First-principles data

r2SCAN-D4//PBE0-D3(BJ) predicts that the gas-phase reaction Mo(CH2CHCH2)4 → Mo(CH2CHCH2)3 + CH2CHCH2 (remark: not checked against measurements) has a ΔH_298K of reaction of 173.0 kJ mol⁻¹.
r2SCAN-D4//ωB97X-D3(BJ) gives the gas-phase reaction MoOF4 + B(OH)(OSiH3)2 → Mo(OB(OSiH3)2)(OH)F4 (second reactant: a molecular model of boron's hydroxyl; surface modeled: silica) (remark: not checked against measurements) a 298 K reaction enthalpy of 10.6 kJ mol⁻¹.
CCSD(T)//PBE0-D3(BJ) gives the gas-phase reaction AlHCl2 → AlCl + HCl (remark: the same calculation in ωB97M-V missed its lab check) a ΔH_298K of reaction of 211.9 kJ mol⁻¹.
PBE0-D3(BJ) gives the gas-phase reaction Al(C2H5)2(hfac) → AlH(C2H5)(hfac) + C2H4 (hfac: hexafluoroacetylacetonate) (remark: not checked against measurements) a ΔH_298K of reaction of 138.6 kJ mol⁻¹ and a ΔS at 298 K and 1 bar of 159 J/(mol K).
PBE0-D3(BJ)//ωB97X-D3(BJ) gives the gas-phase oxidative addition Rh(C2H4)Cp + SiH2Cl2 → RhH(SiHCl2)(C2H4)Cp (remark: the same calculation in ωB97M-V missed its lab check on transition metals' reaction enthalpies) a 298 K reaction enthalpy of -207.8 kJ mol⁻¹.
CCSD(T)//PBE0-D3(BJ) gives the gas-phase reaction Si(CH3)3(N(C(CH3)(NCH3))(CH3)) → CH3NC(CH3)NCH2 + SiH(CH3)3 (remark: not checked against measurements) a ΔH_298K of reaction of 173.0 kJ mol⁻¹.
CCSD(T)//PBE0-D3(BJ) predicts that the gas-phase reaction Ru(C6H6)(chd) → Ru(C6H6) + chd (chd: 1,3-cyclohexadiene) (remark: not checked against measurements) has a ΔH_298K of reaction of 373.7 kJ mol⁻¹.
ωB97M-V//PBE0-D3(BJ) predicts that the gas-phase reaction PH2(OtBu) → PH2(OH) + Me2C=CH2 (remark: not checked against measurements) has a ΔH_298K for the reaction of 67.8 kJ mol⁻¹, a Δ<sub>r</sub>G (298 K, 1 bar) of 15 kJ mol⁻¹, a Δ<sub>r</sub>G (500 K, 1 bar) of -21 kJ mol⁻¹ and a Δ<sub>r</sub>G (700 K, 1 bar) of -57 kJ mol⁻¹.
r2SCAN+rVV10//PBE0-D3(BJ) gives the gas-phase reaction [CH3][N]1[SiH]2[N]([CH3])[C]12[CH3] → [CH3][N]1[Si]2[N]([CH3])[C]12[CH3] + H (remark: not checked against measurements) a ΔH_298K of reaction of 288.3 kJ mol⁻¹.
PBE0-D3(BJ)//ωB97X-D3(BJ) gives the gas-phase oxidative addition Rh(acac) + H2O → RhH(acac)(OH) (acac: acetylacetonate) (remark: the same calculation in ωB97M-V missed its lab check on transition metals' reaction enthalpies; a ground state's spin is unsure) a 298 K reaction enthalpy of -65.1 kJ mol⁻¹.
r2SCAN-D4//PBE0-D3(BJ) gives the gas-phase reaction Ti(OMe)4 + HF → TiF(OMe)3 + MeOH (remark: not checked against measurements) a ΔH_298K for the reaction of -49.4 kJ mol⁻¹.
PBE0-D3(BJ) predicts that the gas-phase reaction SiCl3OH → SiCl2O + HCl (remark: not checked against measurements) has a ΔH_298K of reaction of 288.5 kJ mol⁻¹ and a ΔS at 298 K and 1 bar of 137 J/(mol K).
ωB97M-V//PBE0-D3(BJ) gives the gas-phase reaction MoO2Cl2 → MoOCl2 + O (remark: not checked against measurements; unsure, as CCSD(T) disagrees) a ΔH_298K of reaction of 561.7 kJ mol⁻¹.
PBE0-D3(BJ) predicts that the gas-phase reaction Al(CH3CH(CH2)CH3)2(N(CH3)2) → AlH(CH3CH(CH2)CH3)(N(CH3)2) + CH3C(CH2)CH3 (remark: the same calculation in ωB97M-V missed its lab check) has a ΔH_298K of reaction of 112.3 kJ mol⁻¹ and a ΔS at 298 K and 1 bar of 184 J/(mol K).
r2SCAN+rVV10//PBE0-D3(BJ) predicts that the gas-phase reaction MoOCl3 → MoCl3 + O (remark: not checked against measurements) has a ΔH_298K of reaction of 618.2 kJ mol⁻¹.
PBE0-D3(BJ)//ωB97X-D3(BJ) gives the gas-phase reaction MoOCl4 + Si(NH2)(OSiH3)3 → MoO(NHSi(OSiH3)3)Cl3 + HCl (second reactant: a molecular model of an amino group on oxide; surface modeled: silicon oxynitride) (remark: not checked against measurements; the new group bends back onto the metal, which a surface may not allow) a 298 K reaction enthalpy of -18.2 kJ mol⁻¹.
PBE0-D3(BJ) predicts that the gas-phase reaction Al(N(CH3)2)2(hfac) → Al(CH3NCH2)(hfac) + HN(CH3)2 (hfac: hexafluoroacetylacetonate) (remark: not checked against measurements) has a ΔH_298K of reaction of 290.5 kJ mol⁻¹ and a ΔS at 298 K and 1 bar of 171 J/(mol K).
r2SCAN-D4//PBE0-D3(BJ) gives the gas-phase reaction HfCp2(NMe2)2 → HfCp2H(NMe2) + MeN=CH2 (remark: not checked against measurements) a ΔH_298K for the reaction of 154.4 kJ mol⁻¹.
CCSD(T)//PBE0-D3(BJ) gives the gas-phase reaction Hf(OMe)3(OEt) → HfH(OMe)3 + MeCHO (remark: not checked against measurements) a ΔH_298K for the reaction of 231.2 kJ mol⁻¹.
ωB97M-V//ωB97X-D3(BJ) gives the gas-phase reaction Hf(CH3O)3Cp + SiH(NH2)3 → HfH(CH3O)3 + Si(NH2)3(cyclo[CHCHCHCHCH]) (second reactant: a molecular model of a hydride on nitride; surface modeled: silicon nitride) (remark: not checked against measurements) a 298 K reaction enthalpy of 140.7 kJ mol⁻¹, a reaction free energy ΔG at 100 °C and 1 bar of 134.8 kJ mol⁻¹, a reaction free energy ΔG at 200 °C and 1 bar of 133.2 kJ mol⁻¹, a reaction free energy ΔG at 300 °C and 1 bar of 131.5 kJ mol⁻¹ and a reaction free energy ΔG at 400 °C and 1 bar of 129.8 kJ mol⁻¹.
ωB97M-V//ωB97X-D3(BJ) gives the gas-phase ligand exchange Ni(CH2CHCH2)2 + Si2H6 → NiH(CH2CHCH2) + CH2CHCH2SiH2SiH3 (remark: not checked against measurements) a 298 K reaction enthalpy of 132.6 kJ mol⁻¹, a reaction free energy ΔG at 100 °C and 1 bar of 115.0 kJ mol⁻¹, a reaction free energy ΔG at 200 °C and 1 bar of 110.8 kJ mol⁻¹, a reaction free energy ΔG at 300 °C and 1 bar of 106.8 kJ mol⁻¹ and a reaction free energy ΔG at 400 °C and 1 bar of 102.8 kJ mol⁻¹.
r2SCAN-D4//PBE0-D3(BJ) predicts that the gas-phase reaction Be(NEtMe)2 → BeH(NEtMe) + MeN=CHMe (remark: not checked against measurements) has a ΔH_298K for the reaction of 173.0 kJ mol⁻¹.
r2SCAN-D4//ωB97X-D3(BJ) (ωB97X-V for some structures) predicts that the gas-phase protolysis Ni(tmeda)Cl2 + HCOOH → Ni(tmeda)(HCOO)Cl + HCl (tmeda: tetramethylethylenediamine) (remark: the same calculation in ωB97M-V missed its lab check on transition metals' reaction enthalpies) has a 298 K reaction enthalpy of 16.1 kJ mol⁻¹.
ωB97M-V//PBE0-D3(BJ) predicts that the gas-phase reaction Si(nPr)(OMe)3 → SiH(nPr)(OMe)2 + HCHO (remark: not checked against measurements) has a ΔH_298K for the reaction of 206.4 kJ mol⁻¹, a Δ<sub>r</sub>G (298 K, 1 bar) of 159 kJ mol⁻¹, a Δ<sub>r</sub>G (500 K, 1 bar) of 126 kJ mol⁻¹ and a Δ<sub>r</sub>G (700 K, 1 bar) of 92 kJ mol⁻¹.
r2SCAN+rVV10//PBE0-D3(BJ) predicts that the gas-phase reaction Al(N(CH3)2)2(CH3O) → AlH(N(CH3)2)2 + HCHO (remark: not checked against measurements) has a ΔH_298K of reaction of 217.8 kJ mol⁻¹.
ωB97M(2)//PBE0-D3(BJ) predicts that the gas-phase reaction SiH2Cl2 + H2O → SiHCl2(OH) + H2 has a ΔH_298K for the reaction of -98.7 kJ mol⁻¹.
ωB97M-V//ωB97X-D3(BJ) gives the gas-phase silylation Cu(iPr-amd) + SiH4 → Cu(SiH3) + HiPr-amd (HiPr-amd: N,N'-diisopropylacetamidine, iPr-amd: N,N'-diisopropylacetamidinate) (remark: not checked against measurements) a 298 K reaction enthalpy of -6.0 kJ mol⁻¹, a reaction free energy ΔG at 100 °C and 1 bar of -15.8 kJ mol⁻¹, a reaction free energy ΔG at 200 °C and 1 bar of -18.8 kJ mol⁻¹, a reaction free energy ΔG at 300 °C and 1 bar of -22.0 kJ mol⁻¹ and a reaction free energy ΔG at 400 °C and 1 bar of -25.1 kJ mol⁻¹.
ωB97M-V//ωB97X-D3(BJ) predicts that the reaction of TaCl<sub>5</sub> with H<sub>2</sub>O<sub>2</sub> to form Ta(OOH)Cl<sub>4</sub> and HCl in the gas phase (remark: this method missed its lab check on transition metals' reaction enthalpies) has a 298 K reaction enthalpy of -22.5 kJ mol⁻¹, a reaction free energy ΔG at 100 °C and 1 bar of -18.3 kJ mol⁻¹, a reaction free energy ΔG at 200 °C and 1 bar of -17.4 kJ mol⁻¹, a reaction free energy ΔG at 300 °C and 1 bar of -16.7 kJ mol⁻¹ and a reaction free energy ΔG at 400 °C and 1 bar of -16.0 kJ mol⁻¹.
CCSD(T)//PBE0-D3(BJ) gives the gas-phase reaction GeCl3(NEtMe) → GeHCl3 + MeN=CHMe (remark: not checked against measurements) a ΔH_298K for the reaction of 100.6 kJ mol⁻¹.
optB88-vdW//PBE0-D3(BJ) predicts that the gas-phase reaction MoOCl → MoCl + O (remark: not checked against measurements) has a ΔH_298K of reaction of 668.9 kJ mol⁻¹.
PBE0-D3(BJ)//ωB97X-D3(BJ) predicts that the insertion reaction MoO<sub>2</sub>Br<sub>2</sub> + SiF<sub>2</sub> → MoO<sub>2</sub>(SiBrF<sub>2</sub>)Br in the gas phase (remark: the same calculation in ωB97M-V missed its lab check on transition metals' reaction enthalpies; a species has a lower, rearranged form) has a 298 K reaction enthalpy of -107.7 kJ mol⁻¹.
PW6B95-D3(BJ)//ωB97X-D3(BJ) gives the ligand-exchange pathway from Si(CH<sub>3</sub>)<sub>4</sub> + BH<sub>3</sub> to SiH(CH<sub>3</sub>)<sub>3</sub> + BH<sub>2</sub>CH<sub>3</sub> in the gas phase (remark: not checked against measurements) a 298 K reaction enthalpy of -12.9 kJ mol⁻¹.